Computed values

- half-Heusler IrNbGe (space group F-43m, No. 216), temperature: 300, grain: 20, mass of: Nb, mass: 50.9: Boltzmann equation in r2SCAN+rVV10, with Nb's mass set to 50.9 off-diagonal share of the phonon thermal conductivity at 300 K from r2SCAN Boltzmann transport with one atomic species assigned a different mass 0.41 %, four-phonon contribution to the total scattering rate of heat-carrying phonons at 300 K with one element's mass modified (BTE, r2SCAN) 2.6 %, phonon mean free path at 50% cumulative lattice thermal conductivity at 300 K (BTE, r2SCAN, one element's mass changed) 156.3 nm, κ_ph,a (300 K, r2SCAN BTE, modified mass for one atomic species) 39.32 W/mK, phonon thermal conductivity along the b axis at T = 300 K from r²SCAN Boltzmann transport calculations with the mass of one atomic species modified 39.32 W/mK, c-axis lattice thermal conductivity at 300 K from the Boltzmann transport equation in r2SCAN with the atomic mass of one element altered 39.32 W/mK